Simulation summary

Calculations on the aqueous [Ru(CH2N5)(CH3N5)(OH)2(H2O)2] complex (octahedral, doublet, ligand bound by 2 ring N, protonated at ring N; ligand, in any protonation state: 5-aminotetrazolate) with ωB97M-V/SMD//B3LYP-D4 with no outer waters yield a net atomic charge of ruthenium from intrinsic atomic orbitals of 1.23 e, an IAO charge on the CH2N5 ligand of -0.66 e, an IAO charge on the CH3N5 ligand of 0.18 e, a mean partial charge per coordinated hydroxide in the intrinsic atomic orbital basis of -0.52 e, an average IAO charge per water ligand of 0.14 e and a max q_IAO(H) of 0.438 e.
Calculations on solution-phase [Ru(NH3)3(H2O)4]⁴⁺ in H2O (capped trigonal prismatic, singlet) with ωB97M-V/SMD//B3LYP-D4 with no outer waters yield a net atomic charge of ruthenium from intrinsic atomic orbitals of 1.48 e, a mean IAO partial charge per coordinated ammonia molecule of 0.48 e, an average IAO charge per water ligand of 0.27 e and a max q_IAO(H) of 0.465 e.
Calculations on aqueous [Ru(SO4)(OH)(H2O)4]⁻ (octahedral, singlet, ligand bound by 1 sulfuryl O; ligand, in any protonation state: sulfate) with ωB97M-V/SMD//B3LYP-D4 with no outer waters yield a net atomic charge of ruthenium from intrinsic atomic orbitals of 0.88 e, an IAO charge on the SO4 ligand of -1.61 e, an average IAO charge per water ligand of 0.11 e, an IAO charge on the hydroxide ligand of -0.70 e and a max q_IAO(H) of 0.432 e.